Calculated properties

When a P interstitial defect (Pᵢ) in tetragonal dititanium nitride (Ti₂N) [P4₂/mnm, no. 136] (P takes a site of N and pushes that atom out, under 1 bar each of PH3 and H2, if no compound forms) is calculated with r2SCAN+rVV10 on rescaled r2SCAN geometries (remark: not checked against measurements; the lowest interstitial has a host atom off its site, which may take a high barrier to reach; in the undisturbed crystal it would dissolve less, bind to vacancies more strongly and perhaps move faster), the common logarithm of the equilibrium P-to-host atom ratio in solid solution at 100 °C is -4.6 and the common logarithm of the equilibrium P-to-host atom ratio in solid solution at 400 °C is -2.2.